Simulation summary

We ran r2SCAN+rVV10 on the reaction Si-CH3 + HF → Si-F + CH4 of one molecule with one Si-CH3 bond in amorphous SiCN:H dielectric whose H atomic fraction is 39% (represented by Si36N22C28H54) (at one 1.87 Å bond picked as typical, with the attacked Si bonded to 2 N and 2 C, and the leaving C to 3 H and 1 Si at angles of 107°, 111° and 115° to the bond) (remark: this method missed its lab check on reaction energies; the glass is a bond-switching model) and found that its free energy of reaction (each gas at 1 bar, with the by-product removed to the gas, 25 °C) is -1.71 eV, its free energy of reaction (each gas at 1 bar, with the by-product removed to the gas, 400 °C) is -1.70 eV and its free energy of reaction (each gas at 1 bar, with the by-product removed to the gas, 900 °C) is -1.65 eV.

When the reaction Si-H + NH3 → Si-NH2 + H2 of one molecule with one Si-H bond in non-crystalline SiC hydrogenated to 42 at.% H (cell formula Si40C44H60) (at one 1.5 Å bond picked for a low transition state, with the attacked Si bonded to 1 H and 3 C, and the leaving H to 1 Si) is calculated with r2SCAN+rVV10 (remark: this method missed its lab check on reaction energies; the glass is a bond-switching model), the free energy of reaction (each gas at 1 bar, with the by-product removed to the gas, 25 °C) is -0.43 eV, the free energy of reaction (each gas at 1 bar, with the by-product removed to the gas, 400 °C) is -0.34 eV and the free energy of reaction (each gas at 1 bar, with the by-product removed to the gas, 900 °C) is -0.28 eV.

When the reaction B-N + H2O → B-OH + H-N of one molecule with one B-N bond in amorphous SiBCN with 8 at.% H (Si28B24N54C8H10 model) (at one 1.51 Å bond picked as typical, with the attacked B bonded to 2 N and 1 C, and the leaving N to 1 B and 2 Si at angles of 124° and 140° to the bond) is calculated with r2SCAN+rVV10 (remark: this method missed its lab check on reaction energies; the glass is a bond-switching model; this glass's gap and easiest reactions may be those of defects), the free energy of reaction (each gas at 1 bar, 25 °C) is 0.01 eV, the free energy of reaction (each gas at 1 bar, 400 °C) is 0.64 eV and the free energy of reaction (each gas at 1 bar, 900 °C) is 1.43 eV.

When the reaction Si-O + HF → Si-F + H-O of one molecule with one Si-O bond in carbon-doped oxide (SiCOH) with one CH3 per Si (amorphous Si22C22O33H66 model) (at one 1.63 Å bond picked for a low transition state, with the attacked Si bonded to 3 O and 1 C, and the leaving O to 2 Si at an angle of 132° to the bond) is calculated with r2SCAN+rVV10 (remark: this method missed its lab check on reaction energies; the glass is a bond-switching model), the free energy of reaction (each gas at 1 bar, 25 °C) is 0.19 eV, the free energy of reaction (each gas at 1 bar, 400 °C) is 0.74 eV and the free energy of reaction (each gas at 1 bar, 900 °C) is 1.43 eV.

We ran r2SCAN+rVV10 on the reaction Si-N + H2S → Si-SH + H-N of one molecule with one Si-N bond in amorphous Si3N4 (at one 1.78 Å bond picked for a low transition state, with the attacked Si bonded to 4 N, and the leaving N to 3 Si at angles of 116° and 125° to the bond) (remark: this method missed its lab check on reaction energies; a learned potential made the glass; other bonds change too; the molecule splits at another bond first; the attacked bond doesn't fully break) and found that its free energy of reaction (each gas at 1 bar, 25 °C) is 3.19 eV, its free energy of reaction (each gas at 1 bar, 400 °C) is 3.89 eV and its free energy of reaction (each gas at 1 bar, 900 °C) is 4.78 eV.

When the reaction Al-O + HCl → Al-Cl + H-O of one molecule with one Al-O bond in amorphous Al2O3 (at one 1.88 Å bond picked for a low transition state, with the attacked Al bonded to 5 O, and the leaving O to 3 Al at angles of 94° and 131° to the bond) is calculated with r2SCAN+rVV10 (remark: this method missed its lab check on reaction energies; a learned potential made the glass; other bonds change too; the search is unsure in glasses with a metal; the molecule falls apart with no barrier; the attacked bond doesn't fully break), the free energy of reaction (each gas at 1 bar, 25 °C) is 0.16 eV, the free energy of reaction (each gas at 1 bar, 400 °C) is 0.75 eV and the free energy of reaction (each gas at 1 bar, 900 °C) is 1.50 eV.

When the reaction Ti-O + H2O → Ti-OH + H-O of one molecule with one Ti-O bond in amorphous SrTiO3 (at one 1.76 Å bond picked for a low transition state, with the attacked Ti bonded to 5 O, and the leaving O to 1 Ti and 2 Sr at angles of 96° and 141° to the bond) is calculated with r2SCAN+rVV10 (remark: this method missed its lab check on reaction energies; a learned potential made the glass; other bonds change too; the search is unsure in glasses with a metal; the attacked bond doesn't fully break), the free energy of reaction (each gas at 1 bar, 25 °C) is -0.49 eV, the free energy of reaction (each gas at 1 bar, 400 °C) is 0.15 eV and the free energy of reaction (each gas at 1 bar, 900 °C) is 0.96 eV.

When the reaction Si-O + HF → Si-F + H-O of one molecule with one Si-O bond in low-density amorphous form of SiO2 (at one 1.62 Å bond picked as typical, with the attacked Si bonded to 4 O, and the leaving O to 2 Si at an angle of 125° to the bond) is calculated with r2SCAN+rVV10 (remark: this method missed its lab check on reaction energies; the glass is a bond-switching model; the attacked bond doesn't fully break), the free energy of reaction (each gas at 1 bar, 25 °C) is 1.05 eV, the free energy of reaction (each gas at 1 bar, 400 °C) is 1.65 eV and the free energy of reaction (each gas at 1 bar, 900 °C) is 2.42 eV.